Calculated properties

When trigonal ZnGa₂GeO₆ (space group P-3m1, no. 164) is calculated with r²SCAN+D3(BJ), the lowest zone-center optical phonon frequency (negative if imaginary) is 43.41 cm⁻¹, the Tr(κ_L)/3 at room temperature is 13.91 W/mK, the phonon thermal conductivity perpendicular to the c-axis at room temperature is 19.94 W/mK and the lattice thermal conductivity (κ_xx + κ_yy + κ_zz)/3 at room temperature with one isotope per element is 14.21 W/mK.

When C5As4 (space group R3c) is calculated with r2SCAN, the harmonic average of the effective mass of holes over crystal directions is 1.052 mₑ.

We ran PBEsol on cubic Cr-Ru-Ga compound CrRu₂Ga (space group Fm-3m, no. 225) and found that its lowest zone-center optical phonon frequency (negative if imaginary) is 197.8 cm⁻¹.

When RbK4CuSb2 (space group R-3m) is calculated with HSE06, the computed minimum direct energy gap is 1.577 eV.

When monoclinic Zr-Sc-Ag-Ga compound ZrSc₃Ag₄Ga₄ (space group C2/m, no. 12) is calculated with r2SCAN, the mass density is 7.044 g cm⁻³, the mean nearest-neighbour distance is 2.715 angstrom, the lattice constant a is 14.91 angstrom, the lattice parameter b is 4.467 angstrom, the length of lattice vector c is 7.755 angstrom and the angle between the a and c axes of the conventional cell is 121.3 deg.

We ran r2SCAN on tetragonal Nb-Fe compound Nb₅Fe (space group P4/mmm, no. 123) (ε_biax = +1.6% in the (001) plane) and found that its lattice constant a is 3.294 angstrom, its length of lattice vector c is 9.521 angstrom, its mass density is 8.362 g cm⁻³, its mean nearest-neighbour distance is 2.804 angstrom, its minimum first-shell coordination distance d_min of Fe is 2.760 angstrom and its first-shell Fe bond distance (max.) is 2.760 angstrom.

When cubic Rb₂HgSe (rubidium mercury selenide) (space group Fm-3m, no. 225) (cell parameters taken from Cs₂HgSe) is calculated with HSE06, the computed minimum direct energy gap is 2.450 eV.

When tetragonal K₂RbOBr (space group P4/mmm, no. 123) is calculated with LDA, the computed minimum direct energy gap is 0.514 eV.